Calculated properties

florenskyite (FeTiP), (001) facet, 13.4 Å thin film | PBEsol+DMFT | largest long-lived d-shell local moment in the paramagnetic state 1.129 μB | maximum instantaneous local moment of a d shell 1.977 μB | quasiparticle mass renormalization 1.830
Au2MgO4 in #15, neutral V_Au center, 28-atom supercell | DFT-PBEsol (remark: doubtful: it relaxed to a cell whose proportions differ from the given one's by over 8%) | calculated max. energy gap near E_F 0.894 eV | calculated energy of the lowest unoccupied state relative to the highest occupied state 0.000 eV
Nb3Ti7 in #12, (100) facet, 13.0 Å thin film | DFT (r2SCAN) (remark: doubtful: it includes the strain energy of another functional's geometry) | E_surf 2.24 J m-2
Sc5As3 in P63/mcm, neutral As vacancy, 32-atom cell, As-rich | PET-OMat-S (machine-learned potential) | formation enthalpy 3.99 eV
Pt3Ni2Sc in #65 | DFT (r2SCAN) (remark: doubtful: the cell and its end members may not have kept one structure) | enthalpy of mixing ΔH_mix from the P6/mmm end members ScNi5 and ScPt5 -114.4 meV/atom
ordered AlP0.75As0.25 in #25 | DFT-PBEsol | calculated max. energy gap near E_F 1.222 eV | calculated energy of the lowest unoccupied state relative to the highest occupied state 1.222 eV
Pd3Au4Fe2 in #12 | DFT (r2SCAN) | net magnetic moment μ 0.82 Bohr magnetons per atom
Y4SbBi3 in #13, neutral V_Y center (next to 4 Bi and 2 Sb), 32-atom supercell | r2SCAN+D3(BJ)-ATM | DOS within ~0.4 eV of E_F 0.298 states/eV per atom